| Compound | Symmetry | Case | Method | Remark | Result |
|---|---|---|---|---|---|
| intermetallic AlWCo4 | F-43m | - | PBEsol | - | energy of formation -0.10 eV per atom |
| hafnium vanadium selenide HfVSe4 | Pc | - | PBEsol | - | density 7.156 g/cm³; mean distance to the nearest neighbour 2.528 Å; lattice constant a 6.206 Å; lattice constant b 6.327 Å; lattice constant c 6.531 Å; β of the conventional cell 99.26 ° |
| MnFeTe2 | P-3m1 | +1% uniaxial strain along [0001] | LDA | - | mean Fermi velocity 2.947 10⁵ m/s; largest spin moment on one atom 3.422 μB |
| cobalt platinum silicide CoPt3Si4 | Pm | +0.5% biaxial strain in the (001) plane | PBEsol | - | volume 14.0 Å³ per atom |
| AlGa3P3As | Cm | +3% uniaxial strain along [010] | WC | - | volume 21.4 Å³ per atom |
| cadmium zinc sulfide Cd3ZnS4 | P-43m | - | PBE+D3 | without LO-TO splitting | top optical phonon 310 cm⁻¹ |
| MnIO4 | Pnma | - | r2SCAN | - | largest spin moment on one atom 3.770 μB |
| TaTiGeSi3 | C2 | - | revTPSS | - | density of states within about 0.2 eV of the Fermi level 0.273 states/eV per atom |